DFT results

Calculations on the recoil ejection of CH3 from the surface of α-cristobalite SiO2(101) with 4.9 OCH3 per nm² (recoil: 6.186 eV to whole CH3, direction: outward normal, surface attachment: 1 C-O bond, depth of group's C below highest atom: 1.02 Å, cell: 1.63 nm², temperature: 0 K, one trajectory) with r2SCAN molecular dynamics yield a kinetic energy of the CH3 along the normal (at 157.25 fs) of 0.10 eV and a kinetic energy of the CH3 along the normal (at 196.25 fs) of 0.15 eV.